Calculated properties

zincblende GaAs, Ga on the As site complexed with the Li interstitial (Ga_{As}–Li_{i}), net charge 0, Cs with pseudo-C3v symmetry by PBEsol at r2SCAN's lattice => smallest bond length r(Li–Ga) at the defect centre (64-site cell, one-point Brillouin-zone sampling) 2.479 Å